Calculated properties

Task: estimate the transition-state theory on rev-vdW-DF2//r²SCAN+rVV10 result for the etch step (*Ge)(*GeH)2Ge(CH3) + HCl(g) → (*Ge)(*GeH)GeCl(CH3) + *GeH2 (HCl breaking the Ge-Ge chain bond) on (110) surface of germanium with every outermost atom terminated by a single hydrogen atom (1.36 nm² surface cell) (remark: r2SCAN+rVV10 missed its lab check on barriers; a lower path may exist).
Answer: log10(r/s⁻¹) for barrier crossing per vacant site from the gas at 1 Torr and 25 °C -22.5, log10(r/s⁻¹) for barrier crossing per vacant site from the gas at 1 Torr and 250 °C -11.3, log10(r/s⁻¹) for barrier crossing per vacant site from the gas at 1 Torr and 600 °C -5.2, common logarithm of the rate coefficient in s⁻¹ for crossing the barrier from the adsorbed state at 25 °C -15.9 and common logarithm of the rate coefficient in s⁻¹ for crossing the barrier from the adsorbed state at 250 °C -3.8

Task: estimate the r²SCAN+rVV10 result for the etch step *Ti + *OH + HF(g) → *Ti-F + H2O(g) (HF turning OH into H2O; once the site has reacted with 1 HF) on (110)-oriented rutile TiO$_{2}$ with a bare surface (1.15 nm² surface cell) (remark: sensitive to the slab's thickness).
Answer: ZPE(separated products) − ZPE(separated reactants) 0.03 eV

Task: estimate the DFT (LDA) result for polar orthorhombic (Pca21) Hf$_{0.5}$Zr$_{0.5}$O$_{2}$ with Sr on 3.12% of the cation sites and compensating vacancies on 1.56% of the O sites (lattice-matched to the polar phase's (111) plane under -1% biaxial strain, own minimum-energy orientation, cation disorder from a single Zr$_{16}$Hf$_{15}$SrO$_{63}$ SQS) (remark: not checked against measurements).
Answer: total energy difference with respect to the Pca2_1 ferroelectric film 0.0 meV per formula unit

Task: estimate the DFT-r2SCAN result for a Ga atom (bonded to 4 O; 3.40 Å from the defect) at an O vacancy with one H 2.4 Å away (charge -1; as H on metal; the missing O was bonded to 1 Ga and 2 Zn; the metals nearest to the vacant site are Ga at 1.4 Å, Zn at 1.6 Å, Zn at 1.7 Å, Ga at 3.3 Å and Ga at 3.4 Å) in amorphous ternary oxide containing gallium and zinc in a mole ratio of 1 to 1 (remark: such values missed their lab check; a learned potential made the glass; metals trap two of the electrons).
Answer: C_Q(⁷¹Ga) 15.0 MHz and quadrupolar asymmetry parameter η$_{Q}$ 0.77

Task: estimate the r²SCAN on r²SCAN+rVV10 geometries result for intact adsorbed Hf(NEt2)4 on bare Ru(0001) (coverage 0.63 per nm²).
Answer: work function after adsorption 3.26 eV

Task: estimate the rev-vdW-DF2//r²SCAN+rVV10 result for the ligand transfer F* + AlCl(CH3)2 → CH3* + AlFCl(CH3), which hands CH3 to a top Al atom (originally bonded to 3 O and 3 F; already with 2 CH3 in place of as many F) on fluorinated α-Al$_{2}$O$_{3}$(0001) with 15.3 F/nm² (1.37 nm² surface cell) (remark: not checked against measurements; a surface atom is also pulled from its site; other bonds change too).
Answer: energy of the separated products relative to the separated reactants 1.28 eV, ΔE$_{rxn}$ (separated reactants → adsorbed products, before desorption) 0.29 eV and product desorption energy 0.99 eV

Q: What does RPBE//rev-vdW-DF2 give for the step in which adsorbed CHCCHO and adsorbed O react to give adsorbed CHCCO and adsorbed OH on Rh(100) (remark: not checked against measurements)?
A: The Δ$_{r}$E for separately adsorbed species is -0.45 eV.

Q: What does r²SCAN with HSE06 band edges give for Sn on As's site in Ga7AlAs8 [F-43m] (an ordered alloy, on the 16e site with 4 Ga neighbours at a mean 2.46 Å, in the growth that favours it most, with chemical potentials relative to the elements of 0 eV for Sn and -0.9 eV for As) (remark: not checked against measurements)?
A: The defect formation energy at the valence band maximum (q = 0) is 1.28 eV, the defect formation energy at the valence band maximum (q = -1) is 1.57 eV and the defect formation enthalpy with the Fermi energy at midgap is 0.83 eV.

Task: estimate the DFT-HSE06 result for Al_Si near the interface of SiO$_{2}$ with the polar (0001) and (000-1) faces of 4H-SiC (C-coordinated site (CN = 4) in 4H-SiC, d = 1.4 Å from interface 2, (000-1) C face in contact with SiO$_{2}$) (remark: one site in one model).
Answer: total spin magnetisation in charge state -1 0.00 μB, distance from the Al atom to its nearest bonded neighbor, C, in the -1 charge state 1.964 angstrom and atomic charge of Al in the intrinsic atomic orbital basis, charge state -1 0.80 e

Task: estimate the DFT-r2SCAN result for As in place of Si at the WSi$_{2}$(110) (tetragonal) / TaN(0001) (WC-type, Ta-terminated) coincidence interface (A = 0.71 nm² per solute, coincidence lattice of 4:9 surface meshes, azimuthal rotation 0.2°, TaN strained by 3.1% and 2.3%) (remark: not checked against measurements; an idealized interface, with no sites tried inside the TaN).
Answer: minimum segregation energy over all sites, relative to a substitutional site in bulk WSi$_{2}$ (negative if bound) -0.38 eV

Task: estimate the DFT-r2SCAN result for a Zn atom (bonded to 5 O; 3.38 Å from the defect) at an O vacancy holding one H (charge +1; as H on metal; the missing O was bonded to 1 In and 2 Zn; nearest metals Zn at 1.8 Å, In at 2.0 Å, Zn at 2.6 Å, Zn at 3.4 Å and Zn at 3.4 Å) in amorphous mixed oxide of indium, gallium and zinc in the atomic proportions 2:1:3 (remark: not checked against measurements; a learned potential made the glass; without the cell's charged background, about 0.2 eV higher per unit of positive charge; with the core hole its sign may differ).
Answer: ΔE$_{B}$(Zn 1s, initial state) with respect to the pristine-film Zn average -0.22 eV and change in the atom's initial-state Zn 1s binding energy on introducing the defect 0.04 eV

Task: estimate the r²SCAN+rVV10 result for a bilayer of ZrSSe (S-Zr-Se from the bottom) on GaSe with its upper layer shifted 7/12 of the cell's long diagonal from AbbA AcB stacking (labels start at the bottom plane, anions in upper case, common lattice imposed by strain, AbbA BaC falls at 1/3) (remark: not checked against measurements).
Answer: ΔE vs. AbbA BaC stacking -1.74 meV per unit cell, interlayer separation measured between the facing planes of atoms 3.194 angstrom and electrostatic potential jump from the vacuum below to the vacuum above -119.3 mV

Task: estimate the DFT-r2SCAN result for Zr diffusion in the Ir bulk (remark: this method missed its lab check).
Answer: activation energy for migration of the Zr–vacancy pair on Ir sites 2.61 eV

Task: estimate the r²SCAN on HSE06 geometries result for Cr on La's site in hexagonal La2O3 [P-3m1] (charge -2, spin 5/2, about C1 symmetry, nucleus: La with 8 O at 2.35 to 2.92 Å, 5.52 Å from the atom with the most spin) (remark: hardly checked against measurements for such a metal; this charge is never the stable one; the ground state is unsure; the isotropic part lacks core polarization).
Answer: A$_{iso}$(¹³⁹La) 2.54 MHz and anisotropic ¹³⁹La hyperfine coupling constant b (A∥ = a + 2b) 0.28 MHz

Task: estimate the DFT-r2SCAN result for a free-standing 1.28 nm thick (100) film of NiSi [Pnma] (20 atomic layers, both faces Si-terminated and cut 0.87 Å above the next Ni layer, with 5.4 F atoms/nm² adsorbed in an ordered layer on the top face, 300 K, current along [001]) (remark: not checked against measurements).
Answer: G$_{ball}$/W (ΔE$_{F}$ = -0.2 eV) 4.48 G₀/nm, G$_{ball}$/W (ΔE$_{F}$ = -0.1 eV) 4.91 G₀/nm, G$_{ball}$/W (ΔE$_{F}$ = +0.1 eV) 5.62 G₀/nm and G$_{ball}$/W (ΔE$_{F}$ = +0.2 eV) 6.72 G₀/nm

Task: estimate the harmonic transition-state theory on RPBE//rev-vdW-DF2 result for the reaction Al(EtCp)(CH3)* → Al(EtCp)* + CH3* on Al/Ir-terminated IrAl(110) (remark: an adsorbate's ring lies on the surface, and has nearly left its metal; close to its periodic image, so may depend on the cell's size; a lower path, on which other bonds change too, may exist; a much lower path may exist).
Answer: log10 of the forward rate constant in s⁻¹ at 200 °C -11.4, log10 of the forward rate constant in s⁻¹ at 300 °C -7.4 and log10 of the forward rate constant in s⁻¹ at 400 °C -4.6

Q: What does DFT-r2SCAN give for a He interstitial defect ($\mathrm{He_{i}}$) in WN (tungsten mononitride) [Pm-3m, #221] (energetically preferred site, He with 6 neighboring N)?
A: The He vibrational energy ħω (lowest of three modes, frozen host lattice) is 88 meV, the He LVM energy (middle of 3 modes, fixed host) is 88 meV and the highest vibrational mode energy ħω of He (host atoms fixed) is 88 meV.

Q: What does DFT-PBEsol give for wurtzite GaN in which Ca replaces 18.8% of the cations and 6.25% of the N sites are left vacant for charge compensation (stress-free, Ga$_{39}$Ca$_{9}$N$_{45}$ SQS supercell, one configuration, monodomain) (remark: not checked against measurements; the gap is narrow, which makes responses unsure)?
A: The elastic modulus C11 is 221 GPa, the elastic modulus C12 is 99 GPa, the elastic modulus C13 is 80 GPa, the elastic modulus C33 is 225 GPa and the elastic modulus C44 is 60 GPa.

Q: What does PBE0-D3(BJ)/SMD//B3LYP-D4 give for hydrolysis of the Si–N bond in the silicon nitride cluster model Si(NH$_{2}$)$_{2}$(OH)-NHSiH$_{3}$ by water in aqueous solution (1 further explicit water, in pure water, associative path) (remark: this method missed its lab check)?
A: The ΔG(separated reactants → reactant complex) at 25 °C is 5.9 kJ mol⁻¹, the Gibbs free energy of the first transition state (Si-O bond formation and 2 H transfers) relative to the separated reactants at 25 °C is 66.8 kJ mol⁻¹, the ΔG(INT1, adduct) at 25 °C relative to separated reactants is -8.1 kJ mol⁻¹, the Gibbs free energy change from the separated reactants to the second intermediate, an adduct, at 25 °C is 40.8 kJ mol⁻¹, the ΔG(INT3, adduct) vs. separated reactants at 25 °C is 32.8 kJ mol⁻¹ and the ΔG(isolated reactants → Si–N cleavage TS4) at 25 °C is 35.1 kJ mol⁻¹.

Q: What does optB88-vdW on rev-vdW-DF2 geometries give for an ordered monolayer of the sulfonic acid C4H10O3S (R-SO3H → RSO3* + ½ H2, R = butyl) on adsorbate-free RuAl(110) (grafting density 3.19 molecules/nm², 2 per simulation cell) (remark: not checked against measurements; r2SCAN+rVV10's magnetism here may be an artefact)?
A: The average reaction energy per adsorbate (uncoated surface and gas as reference, negative = favourable) is -2.13 eV.

Q: What does HSE06 on r²SCAN geometries give for an O atom (bonded to 2 Ga and 1 Zn; 3.92 Å from the defect) at interstitial H (charge +1; as a hydroxyl; nearest metals Ga at 2.3 Å, Ga at 2.5 Å, Zn at 2.6 Å, Ga at 2.6 Å and Zn at 3.1 Å) in amorphous ternary oxide containing gallium and zinc in a mole ratio of 5 to 1 (remark: such values missed their lab check; a learned potential made the glass)?
A: The ¹⁷O C_Q is 5.30 MHz.

Task: estimate the harmonic transition-state theory on RPBE//rev-vdW-DF2 result for the surface reaction Mo(N(CH$_{3}$)$_{2}$)4(NH$_{3}$)* → Mo(N(CH$_{3}$)$_{2}$)4* + NH$_{3}$* on β-Mo$_{2}$N(001) with mixed Mo/N termination (remark: the program warned about an electronic state; the barrier may be far too high, as the path may not begin at the reactant's lowest pose; no saddle, as the path falls straight to the products; further bonds break past the saddle).
Answer: log10(k$_{rev}$/s⁻¹) at 300 °C, per site at unit coverages -2.0

Task: estimate the DFT-PBEsol result for the band of the antisymmetric Si-O stretch of O bonded to two Si (one mode per cell) at the reacting site after the step O-H* + SiMe3(NMe2) → O-SiMe3* + HNMe2 on α-cristobalite SiO2(101) with 4.9 single silanols per nm² (1.6 nm² cell) (remark: such values missed their lab check in r2SCAN+rVV10; the product may have lower forms).
Answer: ν̃_harm 1066 1/cm

Q: What does r²SCAN with a full core hole give for an O atom (neighbours Ga at 1.85 Å (which has 4 O), In at 2.19 Å (6 O), In at 2.22 Å (4 O); 3.24 Å from the defect) at an O vacancy (charge 0; the missing O was bonded to 3 In and 1 Zn; nearest metals In at 1.9 Å, Zn at 1.9 Å, In at 2.1 Å, In at 3.2 Å and Zn at 3.5 Å) in amorphous mixed oxide of indium, gallium and zinc in the atomic proportions 3:2:1 (remark: such values missed their lab check; a learned potential made the glass; it may ionize in a larger cell)?
A: The oxygen K-edge absorption threshold shift ΔE relative to the same atom in the absence of the defect is -0.10 eV and the O K-edge XAS spectral centroid relative to that of the same atom in the absence of the defect is 0.05 eV.